Simulation summary

Nb4Ta2C3 [C2/m] was studied in AM05, where its theoretical band gap equals 0.00 eV.